At the r²SCAN ΔSCF on HSE06 geometries level, an added O atom (bonded to 2 Si at 1.59 to 1.65 Å with an angle of 120°; 0.5 Å into the Si from the interface) at interstitial O (charge 0; 0.5 Å into the Si from the interface) in a stack of Si4O5N2-on-silicon system with (001) substrate orientation (remark: atoms' shifts narrowly missed their lab check; one small model of the interface; includes this model's interface dipole) shows a core-level O 1s binding-energy shift (relative to the mean line inside the amorphous Si4O5N2 without the defect) of -0.85 eV. At the r²SCAN+rVV10 level, the band of the Si-C stretch of CH3 bonded to Si (9 modes per cell) on Si(111), with one CH3 on each top Si atom (1.2 nm² cell) shows a harmonic wavenumber of the band's lowest mode of 657 cm-1 and a harmonic wavenumber of the band's highest mode of 680 cm-1. According to DD-PBE0 on HSE06 geometries, La on the Hf site in zircon-type hafnium orthosilicate (charge +1, spin 1, about C1 symmetry, nucleus: O with 1 Si at 1.66 Å and 2 Hf at 2.19 to 2.29 Å, 2.25 Å from the atom with the most spin) (remark: the defect's images may have set the spin's place) has an isotropic ¹⁷O hyperfine coupling a of -27.6 MHz, an axial ¹⁷O hyperfine coupling b (A∥ = a + 2b) of -28.9 MHz and a net spin on the atom (in its Voronoi cell) of 0.344 electrons. According to r²SCAN with HSE06 band edges, As on the O site in argutite (germanium oxide) (under the most favourable growth conditions for the dopant, Δμ_As = -0.07 eV and Δμ_O = -2.7 eV relative to the elemental phases) (remark: an unsure finite-size correction; not checked against measurements) has a formation energy with Fermi level at valence band top (charge +4) of -2.59 eV. According to PBEsol on r²SCAN geometries, Mg diffusing by the vacancy mechanism in Nb4N3 (I4/mmm) (substituting for Nb, as a complex with a vacant Nb site) (remark: not checked against measurements; activation energies built on it missed their lab check) has a migration barrier (within the (001) plane) of 3.50 eV, a upper bound on the migration barrier (in all three dimensions) of 4.60 eV and a top of the highest hop in which the guest moves (above the lowest guest-vacancy pair) of 2.48 eV. According to r²SCAN+rVV10, the reaction Te-O + NH3 → Te-NH2 + H-O of one molecule with one Te-O bond in glassy TeO2 (precursor state, intact molecule beside a representative 1.99 Å bond in a 126° Te–O–Te bridge, target Te bound to 4 O, departing O to 2 Te) (remark: a learned potential made the glass) has a Bader charge of the attacked Te of 2.31 e, a Bader charge of the leaving O of -1.15 e, a Bader charge of the molecule's N of -1.31 e and a Bader charge of the transferred H of 0.48 e. At the DFT-r2SCAN level, Si_C near the interface of SiO2 on polar 4H-SiC faces, structure model 3 (SiO2 on C-face 4H-SiC(000-1), interface 2, 3.0 Å deep in the 4H-SiC, site with 4 Si neighbours) (remark: one site in one model; the same calculation in HSE06 missed its lab check) shows a transition level above valence band of 4H-SiC (+1/0) of 0.15 eV. At the DFT-r2SCAN level, an O atom (bonded to 2 Ga and 2 Zn at 1.85 to 2.24 Å) in amorphous Ga-Zn-O with Ga:Zn = 2:1 (quenched sample no. 5, free of defects) (remark: such values missed their lab check; a learned potential made the glass) shows a quadrupole coupling C_Q of ¹⁷O of 2.68 MHz and a field-gradient asymmetry η of 0.27. According to r²SCAN molecular dynamics, the recoil ejection of H from the surface of p(2×2)-reconstructed Ge(100) slab (initially adsorbate-free, tilted dimers) with HF added at an areal density of 4.7 nm⁻² (T = 0 K, cell area A = 1.28 nm², outward recoil ⊥ surface, H bound to 1 surface Ge, height −0.16 Å relative to the topmost atom) (remark: not checked against measurements) has an outward kinetic energy left to the H once it has escaped (estimated after a recoil of 3.387 eV) of 0.08 eV and an outward kinetic energy left to the H once it has escaped (estimated after a recoil of 4.893 eV) of 1.60 eV. According to rev-vdW-DF2, 5-layer MoSe2 stacked AbA BcB CaC BcB AbA from bottom to top (stacking listed bottom to top, anions in uppercase) (remark: not checked against measurements; sensitive to the choice of valence shells) has an interlayer binding energy (per interface) of 22.61 meV/Å². At the rev-vdW-DF2 level, the elementary step CoCl2* + SiH3* → CoCl* + SiH3Cl* on Co/Si-terminated CoSi2(110) (remark: this method missed its lab check; further bonds break past the saddle) shows an activation barrier from the separately adsorbed reactants of 1.06 eV. According to HISS, C on N's site next to interstitial H in beta-Si3N4 (P63/m) (on the N site with 3 Si neighbours at a mean 1.73 Å, net spin 0 μB at charge +2 and 1 μB at charge +1, in a metastable form at charge +1) (remark: one charge is never the lowest (negative U); the pair isn't bound at some charges; one vibration describes it poorly; such barriers missed their lab check, and real ones can be far lower) has a classical capture barrier from the configuration-coordinate curves (electron capture at charge +2) of 2.46 eV and a classical capture barrier from the configuration-coordinate curves (hole capture at charge +1) of 0.31 eV. At the DFT-r2SCAN level, Nb on Hf's site next to Sr on Hf's site in monoclinic HfO2 (P21/c) (charge -1) (remark: such values missed their lab check) shows an initial-state O 1s binding-energy shift from the perfect crystal (one atom 3.2 Å from the defect's centre, the lower in value of 2 sorts there) of -0.58 eV, an initial-state O 1s binding-energy shift from the perfect crystal (one atom 3.2 Å from the defect's centre, the higher in value of 2 sorts there) of -0.40 eV, an initial-state O 1s binding-energy shift from the perfect crystal (one atom 3.4 Å from the defect's centre) of 0.01 eV, an initial-state O 1s binding-energy shift from the perfect crystal (one atom 3.6 Å from the defect's centre) of -0.64 eV, an initial-state O 1s binding-energy shift from the perfect crystal (one atom 3.8 Å from the defect's centre) of 0.13 eV and an initial-state O 1s binding-energy shift from the perfect crystal (one atom 4.0 Å from the defect's centre) of -0.66 eV. At the DFT-r2SCAN level, cleavage along a (111) plane decorated with He interstitials in iridium (Fm-3m) (Γ_He = 3.91 nm⁻² (1 per 4 primitive 2D cells), cell charge q = 0, cleaved between atomic planes spaced by 2.22 Å) (remark: not checked against measurements) shows a change in the relaxed work of separation per He atom (its segregation energy from the crystal to the new surface, negative if it embrittles) of -6.55 eV, a relative change in the relaxed work of separation (from the pure crystal's) of -81.4 % and a relaxed work of separation (both faces together) of 0.939 J/m². At the rev-vdW-DF2 level, the band of the antisymmetric C-H stretch of CH3 bonded to Al (8 modes per cell) at the reacting site after the step O-SiMe3* + Al2Me6 → O-Al2Me5* + SiMe4 (earlier: SiMe3(NMe2) binds at O-H and loses NMe2 as HNMe2) on OH-terminated α-cristobalite SiO2(101) with 4.9 single Si-OH groups per nm² (cell area 1.6 nm²) (remark: not checked against measurements; the product may have lower forms) shows an infrared intensity (per cell, field normal to the surface) of 34 km/mol. At the G0W0@ωB97X-D3(BJ)//ωB97X-D3(BJ) level, gaseous ZnEt(OSiMe3) (name: ethyl(trimethylsiloxo)zinc) (remark: not checked against measurements) shows a binding energy of occupied level 2 (counted from the highest, with levels of like energy grouped) of 10.4 eV, a binding energy of occupied level 3 (counted from the highest, with levels of like energy grouped) of 11.7 eV, a binding energy of occupied level 4 (counted from the highest, with levels of like energy grouped) of 12.6 eV, a binding energy of occupied level 5 (counted from the highest, with levels of like energy grouped) of 12.7 eV, a binding energy of occupied level 6 (counted from the highest, with levels of like energy grouped) of 13.0 eV and a binding energy of occupied level 7 (counted from the highest, with levels of like energy grouped) of 13.4 eV. According to PBEsol on HSE06 geometries, Zn on Al's site next to Zr on Al's site in wurtzite AlN (P63mc) (charge +1, spin 1/2, about Cs symmetry, nucleus: Al with 4 N at 1.87 to 1.90 Å, 1.9 Å from the atom with the most spin, mean of 2 alike) has a quadrupole coupling eQVzz/h of ²⁷Al of 4.19 MHz and a net spin on the atom (in its Voronoi cell) of 0.000 electrons. According to DFT-r2SCAN, TaC (Fm-3m) (in tension along [111], other stresses relaxed) (remark: past the first instability in r2SCAN) has a strain energy (at 27.5% tensile strain) of 935.3 meV/atom, a strain energy (at 30% tensile strain) of 1073.3 meV/atom, a strain energy (at 32.5% tensile strain) of 1210.3 meV/atom, a strain energy (at 35% tensile strain) of 1344.9 meV/atom, a strain energy (at 37.5% tensile strain) of 1476.7 meV/atom and a strain energy (at 40% tensile strain) of 1604.9 meV/atom. According to r²SCAN molecular dynamics, one impact of a neutral 35 eV Ar atom on (2×1)-reconstructed Si0.5Ge0.5(100) surface with every dimer atom capped by a single Cl (0° incidence (along the normal), aimed 0.1 Å from the top Si atom, passing an Cl 1.9 Å above the top at 0.64 Å and an Si at the top at 0.10 Å, slab temperature 0 K) (remark: not checked against measurements; the slab is thin for this impact; one trajectory, not a mean) has a number of the slab's bonds left broken (between the atoms that remain, after relaxing) of 2 and a number of new bonds in the slab (between the atoms that remain, after relaxing) of 3. At the HISS level, Mg on the Zn site next to antisite Zn on the Ga sublattice in indium gallium zinc oxide (P2/m) (cation-ordered structure, total magnetic moment 1 μB for q = 0 and 0 μB for q = -1) (remark: such barriers missed their lab check, and real ones can be far lower) shows a classical capture barrier from the configuration-coordinate curves (electron capture at charge 0) of 0.45 eV, a Marcus capture barrier (electron capture at charge 0) of 0.61 eV and a Marcus capture barrier (hole capture at charge -1) of 0.00 eV. At the DFT-r2SCAN level, Mg-doped zinc-blende ZnS (33.3% of cations replaced) (zero external stress, random alloy modelled by one Zn32Mg16S48 SQS) (remark: the same calculation in HSE06 missed its lab check) shows a calculated band gap (counting any defect levels) of 3.09 eV. At the harmonic transition-state theory on RPBE//rev-vdW-DF2 level, loss of the acetylacetonate ligand from Al(acac)(CH3)2* giving Al(CH3)2* + acac* on Pt(111) (acac: acetylacetonate) (remark: a reactant or product has no intact minimum; further bonds break past the saddle) shows a log10 of the reaction probability per collision from the gas (300 °C) of -15.3. According to r²SCAN + Kubo-Greenwood on PBEsol geometries, non-crystalline Ni54Al36C10 (generated by the melt-quench method, ionic motion neglected) (remark: this method missed its lab check on glasses; some light atoms bonded to each other; not fully relaxed; a learned potential made the glass) has a residual resistivity of 155 μΩ cm. At the PBEsol on r²SCAN geometries level, Bi diffusing by the vacancy mechanism in zirconium monocarbide (Fm-3m) (substituting for C, as a complex with a vacant C site) (remark: not checked against measurements) shows a solute-vacancy binding energy (positive if they attract) of 0.23 eV.